Computed values

1. cubic dicopper oxide (Cu2O) (space group Pn-3m, No. 224), interstitial fluorine (F_i) diffusion, cuprite, 1- charge state: HSE06 hybrid DFT (remark: The lowest form's or the saddle's largest moves, in the smaller cell and then in HSE06, add up to over 0.8 Å, so HSE06's value is less sure) E_mig for 3D diffusion 0.23 eV
2. Ti0.5Sc0.5N (space group Fm-3m, No. 225), random solid solution: r2SCAN meta-GGA (remark: Its Ti was calculated without spin, though such an ion may have a moment. In our three tests the state with spin was the lower, so these values may be a wrong state's) mean nearest-neighbour Sc–N distance 2.20 Å, mean nearest-neighbour Ti–N distance 2.15 Å
3. CsPb(CO3)F (space group P-6m2), (10-10) surface, ending in Cs over 2 O, from the bulk band edges: HSE06 hybrid DFT valence band maximum below the vacuum level 4.15 eV
4. antifluorite potassium chloroplatinate, platinum self-interstitial: r2SCAN+rVV10 with HSE06 band edges (remark: further charges may be stable) charge-state transition level (0/-) referenced to the VBM 2.37 eV, charge-state transition level (0/-) under the CBM 0.70 eV
5. alpha-Al2O3 (space group R-3c), Cl on O's site next to Zr on Al's site: r2SCAN meta-GGA (remark: Cl_O–Zr_Al(-2) has rearranged away from the named sites; the host may rearrange around Cl_O–Zr_Al(-2); some electrons of Cl_O–Zr_Al(-3) may be the host's own) charge-state transition level (2-/3-) referenced to the VBM 7.34 eV
6. monoclinic KBaYSi2O7 (space group P2_1/c, No. 14), substitutional fluorine impurity at the oxygen site, site 4e at 0.26 0.54 0.63: HSE06 hybrid DFT charge-state transition level (+/-) referenced to the VBM 5.31 eV, charge-state transition level (+/-) under the CBM 1.18 eV
7. PuCu2Si2 (space group I4/mmm), (101) surface, ending in Cu over Si and, on the other side, ending in Pu over Cu: r2SCAN meta-GGA mean specific surface energy 1.73 J m⁻², half the trace of the mean surface stress tensor (tensile positive) 0.5 N/m
8. monoclinic cadmium orthoarsenate (Cd3(AsO4)2) (space group P2_1/c, No. 14), substitutional lithium impurity at the cadmium site, site 4e at 0.36 0.69 0.63, in the growth that favours it most: r2SCAN with HSE06 band edges E_form (EF at midgap) 1.45 eV